Calculated properties

r2SCAN run on MgSc2In (space group Pmmm), (110) surface, 5.2 Å film finished: work function φ = 3.76 eV
r2SCAN run on monoclinic AuAg4In (space group C2/m), (1 0 0)-oriented surface, 4.3 Å film (remark: doubtful: the k-mesh, or the interpolation on it, may be too coarse) finished: work function φ = 4.08 eV
HSE06 run on hexagonal CaVGe3 (space group P6_3/mmc), (10-10)-oriented surface, 15.9 Å film finished: work function φ = 4.07 eV
HISS run on monoclinic Pt5Al (space group C2/m), (1 0 0)-oriented surface, 5.7 Å film finished: work function φ = 5.44 eV
PBEsol run on B20 CrGe (space group P213), (001) surface, 7.1 Å film (remark: doubtful) finished: work function φ = 4.37 eV
BEEF-vdW run on hexagonal BaAuGe (space group P-6m2), (11-20)-oriented surface, 11.1 Å film finished: work function φ = 3.47 eV
r2SCAN run on cubic RuSn (space group Pm-3m), (1 1 0)-oriented surface, 13.6 Å film (remark: doubtful) finished: work function φ = 4.66 eV
LDA run on tetragonal USbS (space group P4/nmm), (1 0 0)-oriented surface, 10.0 Å film finished: work function φ = 4.13 eV